| formula | symmetry | functional | result |
|---|---|---|---|
| ZnIrAc | No. 194 | r2SCAN meta-GGA | occupation n_6d per Ac atom 2.3; EF-referenced center of mass of the occupied Ac 6d partial DOS -2.97 eV; occupation n_5f per Ac atom 0.5; EF-referenced center of mass of the occupied Ac 5f partial DOS -2.45 eV; occupation n_5d per Ir atom 8.3; EF-referenced center of mass of the occupied Ir 5d partial DOS -2.26 eV |
| Ca2Pd5Ga5 | Pmmm | r2SCAN meta-GGA | occupation n_4d per Pd atom 9.4; EF-referenced center of mass of the occupied Pd 4d partial DOS -3.28 eV; occupation n_4s per Ga atom 1.1; EF-referenced center of mass of the occupied Ga 4s partial DOS -6.87 eV; occupation n_4p per Ga atom 2.3; EF-referenced center of mass of the occupied Ga 4p partial DOS -3.36 eV |
| BiAu3Pd4 | No. 139 | r2SCAN meta-GGA | occupation n_4d per Pd atom 9.4; EF-referenced center of mass of the occupied Pd 4d partial DOS -2.59 eV; occupation n_5d per Au atom 9.7; EF-referenced center of mass of the occupied Au 5d partial DOS -4.14 eV; occupation n_6s per Bi atom 1.8; EF-referenced center of mass of the occupied Bi 6s partial DOS -11.40 eV |
| V6CoBa7O21Cl4 | No. 63 | r²SCAN+U | occupation n_5p per Ba atom 5.9; occupied Ba 5p band centre relative to the VBM -10.62 eV; occupation n_3d per Co atom 7.1; occupied Co 3d band centre relative to the VBM -2.31 eV; occupation n_3d per V atom 2.9; occupied V 3d band centre relative to the VBM -3.43 eV |
| CoYB | No. 129 | r²SCAN+rVV10 | occupation n_4d per Y atom 2.0; EF-referenced center of mass of the occupied Y 4d partial DOS -1.94 eV; occupation n_3d per Co atom 7.8; EF-referenced center of mass of the occupied Co 3d partial DOS -2.31 eV; occupation n_2p per B atom 2.6; EF-referenced center of mass of the occupied B 2p partial DOS -3.32 eV |
| Al3Ti4Sc2C3 | No. 15 | r2SCAN meta-GGA | occupation n_2p per C atom 3.4; EF-referenced center of mass of the occupied C 2p partial DOS -3.06 eV |
| InAu6Li | No. 187 | r2SCAN meta-GGA | occupation n_5d per Au atom 9.7; EF-referenced center of mass of the occupied Au 5d partial DOS -4.54 eV; occupation n_5s per In atom 1.3; EF-referenced center of mass of the occupied In 5s partial DOS -6.64 eV; occupation n_5p per In atom 2.6; EF-referenced center of mass of the occupied In 5p partial DOS -4.27 eV |
| Pd3S | No. 63 | r2SCAN meta-GGA | occupation n_4d per Pd atom 9.2; EF-referenced center of mass of the occupied Pd 4d partial DOS -2.61 eV; occupation n_3p per S atom 4.3; EF-referenced center of mass of the occupied S 3p partial DOS -5.63 eV |
| SnHfO4 | No. 65 | r2SCAN meta-GGA | occupation n_2p per O atom 5.0; occupied O 2p band centre relative to the VBM -2.36 eV |
| CoNiZnF6 | No. 163 | r²SCAN+U | occupation n_2p per F atom 5.7; occupied F 2p band centre relative to the VBM -3.94 eV |
| C4H16Ga2MnN4S4 | No. 15 | r²SCAN+rVV10 | occupation n_4s per Ga atom 0.9; occupied Ga 4s band centre relative to the VBM -8.04 eV; occupation n_4p per Ga atom 1.1; occupied Ga 4p band centre relative to the VBM -3.56 eV; occupation n_2p per C atom 2.9; occupied C 2p band centre relative to the VBM -6.78 eV |
| V6PtAl5 | Immm | r2SCAN meta-GGA | occupation n_3d per V atom 4.0; EF-referenced center of mass of the occupied V 3d partial DOS -1.72 eV; occupation n_5d per Pt atom 9.0; EF-referenced center of mass of the occupied Pt 5d partial DOS -4.15 eV; occupation n_3p per Al atom 2.4; EF-referenced center of mass of the occupied Al 3p partial DOS -3.61 eV |
| Sn2AlY2 | No. 127 | r2SCAN meta-GGA | occupation n_5p per Sn atom 2.9; EF-referenced center of mass of the occupied Sn 5p partial DOS -3.20 eV |
| Tl2GeAs2Te6 | No. 147 | r²SCAN+rVV10 | occupation n_5s per Te atom 1.8; EF-referenced center of mass of the occupied Te 5s partial DOS -10.94 eV; occupation n_5p per Te atom 4.1; EF-referenced center of mass of the occupied Te 5p partial DOS -2.43 eV |
| InZn2Ag8 | No. 12 | r2SCAN meta-GGA | occupation n_5p per In atom 2.7; EF-referenced center of mass of the occupied In 5p partial DOS -3.31 eV |
| Rh4SrB4 | No. 86 | r2SCAN meta-GGA | occupation n_4d per Rh atom 8.2; EF-referenced center of mass of the occupied Rh 4d partial DOS -3.43 eV; occupation n_2p per B atom 2.4; EF-referenced center of mass of the occupied B 2p partial DOS -4.37 eV |